Calculated properties

r2SCAN+rVV10 gives the band of the Si-H stretch of SiH bonded to three Si (2 modes per cell) at the reacting site after the step Si-H* + RuCp2 → Si-Ru(C5H5)* + CpH on Si(100)-(2×1)-H phase with all dimers doubly occupied as H–Si–Si–H (1.2 nm² cell) (remark: the product may have lower forms) an average interatomic distance in the bonds that stretch of 1.496 Å and a Cartesian spring constant between the bonded atoms along the internuclear axis of 15.7 eV/Å².
r2SCAN+rVV10 predicts that the band of the C-H stretch of CH bonded to two C and Hf (5 modes per cell) at the reacting site after the step O-H* + O-Hf(C5H5)(NMe2)2* → (O)2Hf(C5H5)(NMe2)* + HNMe2 (earlier: HfCp(NMe2)3 binds at O-H and loses NMe2 as HNMe2) on amorphous SiO2 surface carrying 4.1 × 10¹⁴ OH/cm² (1.5 nm² cell) (remark: one small patch, and a learned potential made the glass; the product may have lower forms) has an average interatomic distance in the bonds that stretch of 1.082 Å and a Cartesian spring constant between the bonded atoms along the internuclear axis of 33.6 eV/Å².